{"compound": "4H-silicon carbide", "space_group": "P6_3mc, No. 186", "system": "oxygen–aluminum defect pair (O_C–Al_Si), 4H polytype, charge 0, spin 1/2, on the hexagonal site of C and the quasi-cubic site of Si, about C1 symmetry, nucleus: C with 4 Si at 1.87 to 1.89 Å, 4.6 Å from the atom with the most spin", "method": "PBEsol on HSE06 geometries", "isotropic ¹³C hyperfine coupling a [MHz]": 19.8, "axial ¹³C hyperfine coupling b (A∥ = a + 2b) [MHz]": 1.59, "net spin on the atom (in its Voronoi cell) [electrons]": 0.018}